[hybrid DFT (HSE06)] orthorhombic Hf0.5Zr0.5O2(100) on amorphous SiO2, Zr atom (bonded to 6 O at 2.09 to 2.44 Å and 1 Cl at 2.45 Å; bonded to the added Cl; 1.8 Å into the orthorhombic Hf0.5Zr0.5O2 from the interface) at an O vacancy with added Cl (charge -1; 0.6 Å into the orthorhombic Hf0.5Zr0.5O2 from the interface) in a stack (remark: one small model of the interface; the alloy is an ordered stand-in): IAO atomic charge of zirconium in the electronic ground state = 1.13 e
[hybrid DFT (HSE06)] amorphous Al2O3 with an amorphous ZrO2 overlayer, Zr atom (bonded to 5 O at 2.09 to 2.22 Å and 1 Al at 3.03 Å; 2.0 Å from the defect's centre; 0.9 Å into the amorphous ZrO2 from the interface) at an O vacancy (charge -1; spin moment 1 μB; 0.1 Å into the amorphous Al2O3 from the interface) in a stack (remark: one small model of the interface): IAO atomic charge of zirconium in the electronic ground state = 1.30 e